RuB (P-6m2) was studied in hybrid DFT (HSE06), where its calculated energy band gap equals 0.0 eV.

Within PBEsol+D3, Mg3ZnSe2S2 (Cmm2) (1 + 1 superlattice) is found to have a volume per atom of 23 Å³/atom.

Within HSE03, trigonal Ti6SnPb (#147) (superlattice period 3 + 3) is found to have a volume per atom of 18 Å³/atom.

Within DFT-PBEsol, B2 PtAl (#221) is found to have a volume per atom of 14 Å³/atom.